| compound | symmetry | theory | formation energy per atom [eV/atom] |
|---|---|---|---|
| Ba2TeH2 | I4/mmm | HSE06 hybrid DFT | -1.17 |